{"compound": "Si₄GeSn₃", "space_group": "Cm", "system": "under uniaxial strain of -3% in the [100] direction", "method": "r2SCAN", "longest distance from Sn to its first shell of neighbours [Å]": 2.723, "mean transverse strain [%]": 0.654}
{"compound": "La₄SnGe₃", "space_group": "Cm", "system": "under biaxial strain of -1% in the (010) plane", "method": "r2SCAN", "longest distance from Sn to its first shell of neighbours [Å]": 2.855, "strain normal to the (010) plane [%]": 0.692}
{"compound": "Sr2PbSnO6", "space_group": "P21/c", "system": "at 12 GPa", "method": "HSE06", "longest distance from Sn to its first shell of neighbours [Å]": 2.028, "change in volume [%]": -6.780}
{"compound": "Mg₂Sn₂Se₃Te", "space_group": "Cm", "system": "under biaxial strain of -1% in the (100) plane", "method": "r2SCAN", "longest distance from Sn to its first shell of neighbours [Å]": 3.125, "strain normal to the (100) plane [%]": 0.755}
{"compound": "Ag₂HgSnS₃Se", "space_group": "Cm", "system": "under uniaxial strain of +2% in the [010] direction", "method": "r2SCAN", "longest distance from Sn to its first shell of neighbours [Å]": 2.553, "mean transverse strain [%]": -0.698}
{"compound": "Sc₆Sn₂SiTe₃", "space_group": "C2/m", "system": "under 0.5 GPa", "method": "r2SCAN", "longest distance from Sn to its first shell of neighbours [Å]": 2.881, "change in volume [%]": -0.775}
{"compound": "NaAlSnTeSe₃", "space_group": "P1", "system": "under 2 GPa", "method": "r2SCAN", "longest distance from Sn to its first shell of neighbours [Å]": 2.721, "change in volume [%]": -8.422}
{"compound": "SnTaNbO₆", "space_group": "Cm", "system": "under biaxial strain of +0.5% in the (001) plane", "method": "HSE06", "remark": "doubtful: two programs disagree under PBEsol", "longest distance from Sn to its first shell of neighbours [Å]": 2.982}